Computed values

When Tl4Te2Se5 in Cm is calculated with r2SCAN+rVV10, the theoretical SOC-corrected minimum direct gap is 0.70 eV.
When ZnWO4 in P21/c is calculated with r2SCAN, the theoretical SOC-corrected minimum direct gap is 1.08 eV.
We ran r2SCAN on AuPO4 in I-4 and found that its theoretical SOC-corrected minimum direct gap is 2.17 eV.
We ran r2SCAN+rVV10 on ThSe2I2 in P-1 and found that its theoretical SOC-corrected minimum direct gap is 2.11 eV.